LAK on r2SCAN geometries gives an O atom (neighbours Ga at 1.85 Å (which has 4 O), In at 2.13 Å (6 O), In at 2.21 Å (4 O); 4.09 Å from the defect) at interstitial H (charge 0; as a hydroxyl; nearest metals Ga at 2.4 Å, Zn at 2.6 Å, In at 2.7 Å, Ga at 3.2 Å and Zn at 3.2 Å) in a-InGaZnO₄ (low density, 4.75 g/cc) (remark: a learned potential made the glass; it may ionize in a larger cell) an integrated s spin density within the atom's PAW sphere of 0.006 electrons and an atomic p spin population (PAW sphere) of 0.034 electrons.